HgBa₂CoO₄ (P4/mmm)
functional: SevenNet-l3i5 (machine-learned potential)
remark: doubtful: it relaxed to a cell whose proportions differ from the given one's by over 8%
isotropic shear modulus μ (Hill approximation): 25.32 GPa
VRH Young's modulus: 66.84 GPa
elastic stiffness constant C11: 104.4 GPa
elastic stiffness constant C12: 47.92 GPa
elastic stiffness constant C13: 40.34 GPa
elastic stiffness constant C33: 92.85 GPa

ordered In₀.₅Ga₀.₂₅Al₀.₂₅Sb (Cm)
functional: PET-OMat-S (machine-learned potential)
isotropic shear modulus μ (Hill approximation): 21.87 GPa
VRH Young's modulus: 55.54 GPa

Pb₃GeSe₄ (Pm3̄m), same cell size and shape as Ba₃GeSe₄
functional: DFT (PBEsol)
isotropic shear modulus μ (Hill approximation): 20.18 GPa
VRH Young's modulus: 45.87 GPa
elastic stiffness constant C11: 51.19 GPa
elastic stiffness constant C12: 5.95 GPa
elastic stiffness constant C44: 18.70 GPa

ordered In₀.₅Ga₀.₅Sb (P3m1)
functional: PET-OMat-S+D3(BJ) (machine-learned potential)
isotropic shear modulus μ (Hill approximation): 20.45 GPa
VRH Young's modulus: 52.93 GPa
elastic stiffness constant C11: 70.99 GPa
elastic stiffness constant C12: 31.85 GPa
elastic stiffness constant C13: 22.93 GPa
elastic stiffness constant C33: 88.43 GPa

wurtzite SiC, wurtzite starting geometry
functional: DFT (PBE)
isotropic shear modulus μ (Hill approximation): 183.0 GPa
VRH Young's modulus: 427.5 GPa
elastic stiffness constant C11: 491.7 GPa
elastic stiffness constant C12: 103.3 GPa
elastic stiffness constant C13: 52.31 GPa
observed: SiC (alpha, P63mc): Young's modulus 483 GPa (single crystal, whisker, along its axis); SiC (phase not stated): shear modulus 179 GPa (ceramic, armour-grade tile, density 3.152 g/cm3, ultrasonic)

WHfCSi (R3m)
functional: MACE-MPA-0 (machine-learned potential)
isotropic shear modulus μ (Hill approximation): 62.06 GPa
VRH Young's modulus: 162.1 GPa
elastic stiffness constant C11: 276.5 GPa
elastic stiffness constant C12: 104.3 GPa
elastic stiffness constant C13: 88.22 GPa
elastic stiffness constant C33: 175.2 GPa

Ge₃STe₂ (P3̄m1)
functional: PET-OMAD-S (machine-learned potential)
isotropic shear modulus μ (Hill approximation): 30.13 GPa
VRH Young's modulus: 76.89 GPa
elastic stiffness constant C11: 95.29 GPa
elastic stiffness constant C12: 31.50 GPa
elastic stiffness constant C13: 46.38 GPa
elastic stiffness constant C33: 75.62 GPa

MnPtPd2Co4 (Pmmm)
functional: MACE-MPA-0 (machine-learned potential)
isotropic shear modulus μ (Hill approximation): 85.79 GPa
VRH Young's modulus: 220.9 GPa

TlBGaAl₂As₅ (R3m)
functional: PET-OMat-S (machine-learned potential)
isotropic shear modulus μ (Hill approximation): 31.14 GPa
VRH Young's modulus: 80.17 GPa
elastic stiffness constant C11: 101.6 GPa
elastic stiffness constant C12: 38.77 GPa
elastic stiffness constant C13: 38.18 GPa
elastic stiffness constant C33: 136.3 GPa

TiSi₃C₄ (P3m1)
functional: DFT (PBE)
isotropic shear modulus μ (Hill approximation): 97.05 GPa
VRH Young's modulus: 249.7 GPa
elastic stiffness constant C11: 403.5 GPa
elastic stiffness constant C12: 101.8 GPa
elastic stiffness constant C13: 76.10 GPa

ordered Cd₀.₂₅Hg₀.₇₅S₀.₇₅Te₀.₂₅ (P3m1)
functional: PET-OMAD-S (machine-learned potential)
isotropic shear modulus μ (Hill approximation): 12.89 GPa
VRH Young's modulus: 35.72 GPa
elastic stiffness constant C11: 68.34 GPa
elastic stiffness constant C12: 45.52 GPa
elastic stiffness constant C13: 38.35 GPa
elastic stiffness constant C33: 87.69 GPa

Li7BiO6 (R3), on the lattice of Li7NbO6
functional: PET-OMAD-S (machine-learned potential)
isotropic shear modulus μ (Hill approximation): 60.74 GPa
VRH Young's modulus: 154.0 GPa
elastic stiffness constant C11: 183.8 GPa
elastic stiffness constant C12: 64.19 GPa
elastic stiffness constant C13: 79.15 GPa
elastic stiffness constant C33: 181.7 GPa

layered hexagonal ScN
functional: DFT (PBEsol)
isotropic shear modulus μ (Hill approximation): 70.64 GPa
VRH Young's modulus: 186.3 GPa
VRH Poisson's ratio: 0.319
longitudinal sound speed in the polycrystalline material: 8.464 km s⁻¹
transverse elastic wave velocity in the polycrystal: 4.364 km s⁻¹

ordered PtIrGe₀.₅Si₁.₅ (Pm)
functional: MACE-MPA-0 (machine-learned potential)
isotropic shear modulus μ (Hill approximation): 80.63 GPa
VRH Young's modulus: 213.6 GPa

LaYAl₂O₆ (P4/mmm)
functional: r2SCAN meta-GGA
isotropic shear modulus μ (Hill approximation): 146.4 GPa
VRH Young's modulus: 358.3 GPa
elastic stiffness constant C11: 378.3 GPa
elastic stiffness constant C12: 140.3 GPa
elastic stiffness constant C13: 132.3 GPa

GaB₃P₄ (Amm2), ordered Ima2 structure
functional: GFN1-xTB (tight binding)
isotropic shear modulus μ (Hill approximation): 74.26 GPa
VRH Young's modulus: 184.6 GPa
maximum zone-centre phonon frequency ω_max of the modelled cell: 708.8 1/cm
energy relative to the P4̄3m ordering: 21.82 meV/atom

HfPtS4 (P2/m)
functional: PET-MAD-S 1.6+D3(BJ) (machine-learned potential)
isotropic shear modulus μ (Hill approximation): 24.53 GPa
VRH Young's modulus: 61.00 GPa
VRH Poisson's ratio: 0.243

InAl2As3 (Imm2)
functional: r2SCAN meta-GGA
isotropic shear modulus μ (Hill approximation): 38.99 GPa
VRH Young's modulus: 98.55 GPa

Sn₃CGe₂ (P3m1)
functional: DFT (PBE)
isotropic shear modulus μ (Hill approximation): 31.24 GPa
VRH Young's modulus: 78.99 GPa
elastic stiffness constant C11: 95.57 GPa
elastic stiffness constant C12: 36.67 GPa
elastic stiffness constant C13: 29.20 GPa
elastic stiffness constant C33: 122.2 GPa

RbLiCuBr4 (I-4m2)
functional: PET-OMat-S (machine-learned potential)
isotropic shear modulus μ (Hill approximation): 5.44 GPa
VRH Young's modulus: 14.23 GPa
elastic stiffness constant C11: 34.31 GPa
elastic stiffness constant C12: 21.81 GPa
elastic stiffness constant C13: 4.25 GPa
elastic stiffness constant C33: 10.34 GPa

W₆PtAl (P4̄m2)
functional: EAM (force field)
isotropic shear modulus μ (Hill approximation): 126.2 GPa
VRH Young's modulus: 329.7 GPa
elastic stiffness constant C11: 512.1 GPa
elastic stiffness constant C12: 169.0 GPa
elastic stiffness constant C13: 169.6 GPa
elastic stiffness constant C33: 513.3 GPa

wurtzite Si₀.₅Ge₀.₅
functional: GFN1-xTB (tight binding)
isotropic shear modulus μ (Hill approximation): 37.59 GPa
VRH Young's modulus: 96.75 GPa
ΔE relative to I4̄m2: 33.38 meV/atom
VRH Poisson's ratio: 0.287
calculated Vickers hardness (empirical relation): 5.676 GPa

TaMoN2 (C2/m)
functional: PET-MAD-S 1.6 (machine-learned potential)
isotropic shear modulus μ (Hill approximation): 169.3 GPa
VRH Young's modulus: 421.9 GPa

InSbNAs (P3m1)
functional: PET-OMat-S (machine-learned potential)
isotropic shear modulus μ (Hill approximation): 11.48 GPa
VRH Young's modulus: 32.38 GPa
elastic stiffness constant C11: 76.86 GPa
elastic stiffness constant C12: 69.31 GPa
elastic stiffness constant C13: 35.72 GPa
elastic stiffness constant C33: 104.5 GPa

ordered HfTa₀.₅Nb₀.₅C₂ (Imma), Imma site ordering, fraction of unlike pairs = 62%
functional: PET-MAD-S 1.6 (machine-learned potential)
isotropic shear modulus μ (Hill approximation): 167.5 GPa
VRH Young's modulus: 410.9 GPa
maximum zone-centre phonon frequency ω_max of the modelled cell: 710.8 1/cm
energy relative to the P2/m ordering: 11.04 meV/atom

MnZnC₂O₆ (R3̄)
functional: DFT (PBEsol)
isotropic shear modulus μ (Hill approximation): 49.97 GPa
VRH Young's modulus: 131.7 GPa
elastic stiffness constant C11: 234.1 GPa
elastic stiffness constant C12: 105.8 GPa
elastic stiffness constant C13: 79.26 GPa
elastic stiffness constant C33: 139.1 GPa

NbMo (Pm3̄m)
functional: MACE-MPA-0 (machine-learned potential)
isotropic shear modulus μ (Hill approximation): 70.80 GPa
VRH Young's modulus: 194.4 GPa
ΔE relative to R3̄m: -359.8 meV/atom
VRH Poisson's ratio: 0.373
longitudinal sound speed in the polycrystalline material: 6.130 km s⁻¹
transverse elastic wave velocity in the polycrystal: 2.763 km s⁻¹

LaLuO₃ (P3m1)
functional: DFT (PBEsol)
isotropic shear modulus μ (Hill approximation): 30.28 GPa
VRH Young's modulus: 84.61 GPa
elastic stiffness constant C11: 225.1 GPa
elastic stiffness constant C12: 157.6 GPa
elastic stiffness constant C13: 90.86 GPa
elastic stiffness constant C33: 158.7 GPa

CuSnO₃ (Pca2₁)
functional: MACE-MPA-0 (machine-learned potential)
isotropic shear modulus μ (Hill approximation): 58.62 GPa
VRH Young's modulus: 153.1 GPa
VRH Poisson's ratio: 0.305
longitudinal sound speed in the polycrystalline material: 5.559 km s⁻¹
transverse elastic wave velocity in the polycrystal: 2.942 km s⁻¹
Debye characteristic temperature from elastic data: 436.4 K

ordered PbTi₀.₅Zr₀.₅O₃ (P4/mmm)
functional: SevenNet-l3i5 (machine-learned potential)
isotropic shear modulus μ (Hill approximation): 78.18 GPa
VRH Young's modulus: 202.2 GPa
elastic stiffness constant C11: 268.9 GPa
elastic stiffness constant C12: 126.0 GPa
elastic stiffness constant C13: 99.25 GPa
elastic stiffness constant C33: 279.1 GPa
observed: PbTi0.5Zr0.5O3 (alloy): shear modulus 30 GPa (ceramic, sample possibly porous)

HgGaSeTe (P4/mmm)
functional: PET-OMAD-S (machine-learned potential)
isotropic shear modulus μ (Hill approximation): 23.43 GPa
VRH Young's modulus: 62.84 GPa
elastic stiffness constant C11: 93.16 GPa
elastic stiffness constant C12: 62.27 GPa
elastic stiffness constant C13: 40.68 GPa
elastic stiffness constant C33: 118.9 GPa

BaMnAsBi (I4/mmm)
functional: DFT (PBE)
isotropic shear modulus μ (Hill approximation): 26.78 GPa
VRH Young's modulus: 65.95 GPa
largest local magnetic moment (spin contribution): 3.684 μB
VRH Poisson's ratio: 0.231
longitudinal sound speed in the polycrystalline material: 3.347 km s⁻¹
transverse elastic wave velocity in the polycrystal: 1.979 km s⁻¹